Computed values

decomposition of surface-bound BF2 to surface-bound BF and fluorine adatom on Ru(0001) / RPBE//rev-vdW-DF2 (remark: not checked against measurements) / reaction energy E_rxn, non-interacting separate adsorbates: 0.24 eV
bare Mo(110), reaction [C6H5N]H* + GaCl3 → [C6H5N]GaCl2* + HCl at a full inhibitor layer of aniline (bound by aniline → C6H6N* + ½ H2; 2.6 per nm²), 1.54 nm² cell / optB88-vdW//r²SCAN+rVV10 (remark: not checked against measurements) / reaction energy between isolated reactants and isolated products: 0.50 eV